1. gaseous Si(SiMe3)Cl3, name: trichloro(trimethylsilyl)silane: r2SCAN-D4//ωB97X-D3(BJ) adiabatic ionization energy 8.58 eV
2. β-trisilicon tetranitride (P6$_{3}$/m, no. 176), Rh at an interstitial site (Rh$_{\mathrm{i}}$), total magnetization (μB): 0 for q = -1, 1 for q = -2: DD-r2SCAN (remark: one charge is never the lowest (negative U)) transition level above valence band (-1/-2) 6.22 eV, transition level below conduction band (-1/-2) 0.73 eV
3. wurtzite Al0.75Sc0.25N with As on 8.33% of the anion sites, stress-free, one quasi-random Al36Sc12N44As4 cell: DFT (r2SCAN) (remark: the same calculation in r2SCAN+rVV10 missed its lab check) electromechanical coupling kt² 12.5 %
4. anatase TiO2 with 2 Dy for Ti and 1 O vacancy in 8 formula units, lowest arrangement found, stress-free, space group P1, the ideal anatase cell's axes a ≤ b: PBEsol on r2SCAN+rVV10 geometries (remark: this method missed its lab check; the anatase cell is probably only metastable; the anatase cell is partly reconstructed) optical permittivity along a 5.29, optical permittivity along b 5.11, optical permittivity along c 5.32
5. AlMeCl2 adsorbed on bare Rh(111), undissociated, 1.01 molecules/nm²: r2SCAN+rVV10 shortest bond from adsorbate Al to surface Rh 2.44 Å, shortest bond from adsorbate Cl to surface Rh 2.46 Å, shortest bond from adsorbate C to surface Rh 2.16 Å, largest change in Al-C bond length on adsorption 0.323 Å, largest change in Al-Cl bond length on adsorption 0.154 Å, largest change in C-H bond length on adsorption 0.017 Å
6. amorphous indium gallium zinc oxide with an atomic ratio of In:Ga:Zn = 4:1:1, O atom (bonded to 3 In and 1 Ga at 1.99 to 2.24 Å), pristine, quenched model 4: HSE06 on r2SCAN geometries (remark: such values missed their lab check; a learned potential made the glass) quadrupole coupling C_Q of ¹⁷O 3.06 MHz
7. H/Si(100), coverage 5.1 H nm⁻², adsorbed on the clean p(2×2) buckled-dimer reconstruction, reaction H(g) → H(surface), simulation cell with a 1.18 nm² cross-section parallel to the surface: HSE06//r2SCAN+rVV10 (remark: r2SCAN+rVV10 missed its lab check on metals) mean reaction energy (from zero up to this coverage) -3.34 eV
8. H-terminated 4H-SiC(0001) (one H per surface Si atom), etch step (*C)3SiH + CF3(g) → (*C)3Si• + CHF3(g) (CF3• taking H), computational cell spanning 0.98 nm² in the surface plane: r2SCAN+rVV10 (remark: on the hexagonally stacked one of this polytype's two terraces) highest occupied level of the slab (after the step, with any gaseous product gone, relative to vacuum) -5.36 eV, lowest unoccupied level of the slab (after the step, with any gaseous product gone, relative to vacuum) -3.63 eV, change in the cell's outward dipole (after the step, with any gaseous product gone, from the surface before the step) -0.01 e Å
9. amorphous InGaZnO4 (cooled at 3 K/ps), In atom (bonded to 6 O; 3.24 Å from the defect) at interstitial H (charge -1; as H on metal; nearest metals In at 1.8 Å, Ga at 2.7 Å, Zn at 2.9 Å, Ga at 2.9 Å and In at 2.9 Å): DFT (r2SCAN) (remark: not checked against measurements; a learned potential made the glass; usually not the lowest form at this charge; includes a lasting rearrangement of the glass; without the cell's charged background, about 0.2 eV higher per unit of positive charge; with the core hole its sign may differ) initial-state In 1s binding-energy shift (relative to its element's mean in the defect-free film) -0.29 eV, initial-state In 1s binding-energy shift (relative to the same atom without the defect) 0.06 eV
10. gas-phase oxidative-addition pathway from Ir(CH$_{2}$CHCH$_{2}$)(CO)$_{3}$ + Si$_{2}$H$_{6}$ to Ir(CH$_{2}$CHCH$_{2}$)(SiH$_{3}$)$_{2}$(CO)$_{3}$: r2SCAN-D4//ωB97X-D3(BJ) (remark: the same calculation in ωB97M-V missed its lab check on transition metals' reaction enthalpies) reaction enthalpy at 298 K -63.9 kJ/mol
11. zinc monoxide, As incorporated on the O sublattice (As$_{\mathrm{O}}$), charge -1, atom: O with 4 Zn at 1.95 to 2.00 Å, 3.4 Å from the defect: DFT (r2SCAN) Bader charge of O (ground state) -1.28 e, change in the Bader charge of O (from the perfect crystal) -0.01 e
12. α-Al2O3 (R-3c), H migration by the interstitial mechanism, path: the lowest for long-range travel, charge -1: hybrid DFT (HSE06) (remark: not checked against measurements) migration barrier 1.41 eV, migration volume (positive if pressure raises the barrier) 2.3 Å³, slope of the migration barrier with tensile biaxial strain in the (001) plane 13 meV/%, slope of the migration barrier with tensile strain under uniaxial stress along [100] (minimum over orientations) -112 meV/%, slope of the migration barrier with tensile strain under uniaxial stress along [100] (maximum over orientations) 63 meV/%
13. AlCl3 on F/H-terminated AlN(10-10) (one F atop every surface Al, one H atop every surface N), adsorbed as the whole molecule, 1.08 per square nanometre: ωB97M-V//r2SCAN+rVV10 (remark: not checked against measurements) adsorption energy (against half a free Al2Cl6 molecule) -0.73 eV
14. single gas-phase pair of neutral P and Tl atoms, lowest electronic state found, relative to the separated-atom limit: scalar-relativistic r2SCAN (remark: not checked against measurements; lacks spin-orbit coupling, which matters here) interaction energy (1 Å apart) 139.9 eV, interaction energy (1.1 Å apart) 89.26 eV, interaction energy (1.2 Å apart) 57.77 eV, interaction energy (1.3 Å apart) 37.56 eV, interaction energy (1.4 Å apart) 24.24 eV, interaction energy (1.5 Å apart) 15.35 eV
15. polar orthorhombic (Pca21) HfO2 with Al on 6.25% of the cation sites and compensating vacancies on 1.56% of the O sites, (001) film at -3% biaxial strain, one quasi-random Hf30Al2O63 cell, uniform polarization reversal with oxygen crossing the cation planes, through Pbcm: r2SCAN+rVV10 (remark: not checked against measurements) switching barrier 119.8 meV per formula unit, energy of the reversed state relative to the start, with the dopants left in place 15.9 meV per formula unit, spontaneous polarization (half the charge switched along c) 66.8 μC/cm²
16. electron-induced ion-pair dissociation of gaseous GeCl$_{3}$(NC$_{4}$H$_{8}$) into the GeCl$_{3}$⁻ anion and a rearranged NC$_{4}$H$_{8}$⁺ cation, ligand: pyrrolidino: PBE0-D3(BJ)//ωB97X-D3(BJ) (remark: not checked against measurements) thermochemical threshold energy at 0 K 4.44 eV
17. monoclinic hafnium dioxide, H at an interstitial site (H$_{\mathrm{i}}$), charge +1, atom: O with 1 H at 0.98 Å and 3 Hf at 2.18 to 2.28 Å, 1.0 Å from the defect: r2SCAN ΔSCF (remark: such values missed their lab check; r2SCAN's shift here is over 25% off that measured for like bonds) core-level O 1s binding-energy shift (relative to the same site in the perfect crystal) 2.54 eV, core-level O 1s binding-energy shift (relative to the mean over O's sites in the perfect crystal) 2.29 eV, initial-state part of the O 1s shift (relative to the same site in the perfect crystal) 1.84 eV, final-state (screening) part of the O 1s shift (relative to the same site in the perfect crystal) 0.70 eV
18. F on O's site in amorphous In-Ga-Zn oxide (In:Ga:Zn = 3:1:1), at an O site originally bonded to Ga at 1.87 Å, In at 2.18 Å, In at 2.25 Å, In at 2.30 Å, Fermi level at the conduction band minimum, against ½F2 and ½O2: HSE06 (relaxed in HSE06) (remark: a learned potential made the glass; not checked against measurements; one site in one model) formation energy (charge +1) -0.66 eV
19. splitting of chemisorbed (CH$_{3}$)$_{3}$CN into adsorbed CH$_{3}$C(CH$_{2}$)(CH$_{3}$)N and a hydrogen adatom on Si-terminated MoSi$_{2}$(112) with the tetragonal structure: RPBE//rev-vdW-DF2 (remark: not checked against measurements; the surface itself rearranges) reaction energy (each species adsorbed separately) -0.38 eV
20. amorphous indium-zinc oxide (5:1 In:Zn), Zn atom (neighbours O at 1.98, 2.03, 2.03 and 2.09 Å; H at 1.85 Å; nearest metal Zn at 2.98 Å; 1.85 Å from the defect) at interstitial H (charge 0; as H on metal; nearest metals Zn at 1.9 Å, Zn at 2.8 Å, Zn at 3.0 Å, In at 3.0 Å and In at 3.1 Å): HSE06 on r2SCAN geometries (remark: a learned potential made the glass; the isotropic part lacks core polarization; this form is never the stable one in HSE06) isotropic ⁶⁷Zn hyperfine coupling -36.8 MHz, principal ⁶⁷Zn hyperfine value (smallest in size) -27.7 MHz, principal ⁶⁷Zn hyperfine value (middle in size) -36.2 MHz, principal ⁶⁷Zn hyperfine value (largest in size) -46.5 MHz
21. Al–Cl bond cleavage in Al(acac)Cl* giving Al(acac)* + Cl* on CoAl(110) with Al/Co termination, acac: acetylacetonate: RPBE//rev-vdW-DF2 (remark: the program warned about an electronic state; the top lies below the separated reactants or products) activation barrier from the adsorbed reactant -0.51 eV
22. the gas-phase reaction NiF → Ni + F: a collision-limit estimate on r2SCAN-D4//PBE0-D3(BJ) (remark: not checked against measurements; a ground state's spin is unsure; the program warned about an electronic state) log10 of an upper bound on the high-pressure rate constant in s⁻¹ (200 °C) -31.6, log10 of an upper bound on the high-pressure rate constant in s⁻¹ (300 °C) -23.4, log10 of an upper bound on the high-pressure rate constant in s⁻¹ (400 °C) -17.7
23. shorted metal-ferroelectric-metal structure of Pca2_1 Hf$_{0.5}$Zr$_{0.5}$O$_{2}$(111) with Ru(0001) as top and bottom electrodes, 6 cation planes thick, ordered alloy, hcp Ru strained to fit the film, abrupt single-domain model, polarization counted from cubic fluorite, polarized from bottom to top, with one O vacancy just under cation plane 3 from the bottom (by its place in the cubic fluorite), on a site that is fourfold in the bulk, one per 45 Å², neutral cell: PBEsol on r2SCAN+rVV10 geometries (remark: not checked against measurements) vacancy formation energy (relative to O2 at 0 K, uncorrected) 6.07 eV
24. reaction TaCl5(g) + 9 SiH2I2(g) → TaSi2(s) + 9/2 SiI4(g) + 5/2 SiCl2(g) + 9 H2(g): CCSD(T) with measured sublimation enthalpies and rev-vdW-DF2's formation energy of the solid reaction enthalpy at 298 K 1.55 eV
25. amorphous indium-zinc oxide (1:2 In:Zn), Zn atom (bonded to 4 O; 3.47 Å from the defect) at an O vacancy (charge 0; the missing O was bonded to 1 In and 3 Zn; nearest metals In at 1.3 Å, Zn at 1.7 Å, Zn at 2.4 Å, Zn at 2.6 Å and Zn at 3.5 Å): DFT (r2SCAN) (remark: such values missed their lab check; a learned potential made the glass; the sign means little, as η is near 1) quadrupole coupling C_Q of ⁶⁷Zn 23.7 MHz, field-gradient asymmetry η 0.94
26. fluorine incorporated in place of oxygen in an amorphous oxide of In, Ga and Zn in the atomic ratio 3:1:2, O site with original O–In bond lengths of 2.10, 2.18, 2.21 and 2.27 Å, E$_{F}$ at the CBM, referenced to ½F$_{2}$ and ½O$_{2}$: hybrid DFT (HSE06) (remark: a learned potential made the glass; not checked against measurements; one site in one model) formation energy (charge +1) -1.25 eV
27. molybdenum occupying one sulfur site in a single layer of 2H-MoS$_{2}$ in vacuum with both in-plane lattice constants reduced by 2%: dielectric-dependent range-separated hybrid r2SCAN most stable charge with Fermi level in mid gap 0.00 e, highest stable charge 1 e, lowest stable charge -1 e
28. gaseous tetramethoxotitanium (Ti(OMe)4), Ti atom (bonded to 4 O), gas phase, single molecule: PBEsol ΔSCF on r2SCAN+rVV10 geometries (remark: its calibration, in a metal, may not carry over; less sure for a transition metal in a compound) core-level Ti 2p3/2 binding energy (from the vacuum level, calibrated to one measured line) 462.31 eV
29. the gas-phase dissociative ionization e⁻ + Si(O)Me2 → Si(O)Me⁺ + CH3 + 2 e⁻: PBE0-D3(BJ)//ωB97X-D3(BJ) (remark: not checked against measurements) thermochemical threshold energy at 0 K 11.78 eV
30. free-standing (01-11) film of 6 cation layers cut from hexagonal (P-3m1) La2O3, 3.9 × 3.9 × 6.1 Å cell setting, 2×1 lateral supercell, uptake of 3 HCl per 55 Å² of each surface: r2SCAN+rVV10 (remark: the same calculation in HSE06 missed its lab check; sensitive to the arrangement of H; the k-mesh can miss a band edge) ionisation energy (from the bulk band edge, face with the higher vacuum level) 7.51 eV, ionisation energy (from the bulk band edge, face with the lower vacuum level) 7.47 eV
31. scission of surface-bound CCCCC into surface-bound CCC and C2 on the Co/Si termination of CoSi(100): RPBE//rev-vdW-DF2 activation barrier from the adsorbed reactant 1.11 eV
32. unimolecular decomposition of InF(OH)(g) to In(OH)(g) and F(g): ωB97M-V//ωB97X-D3(BJ) (remark: not checked against measurements) bond dissociation energy at 0 K 2.84 eV